We ran EAM (force field) on Ta3Mo4 (space group I4/mmm) and found that its V/N is 16.5 Å³ per atom.
When GeSn₂Zn₃O₆ (space group No. 99) (at 2 GPa) is calculated with rev-vdW-DF2, the V/N is 14.3 Å³ per atom.
When Cd₃Zn₄SSe₆ (space group No. 8) (+0.75% uniaxial strain along [010]) is calculated with Stillinger-Weber (force field), the V/N is 24.4 Å³ per atom.
When Ca2HfTiO6 (space group I4/m) is calculated with PBEsol, the V/N is 11.9 Å³ per atom.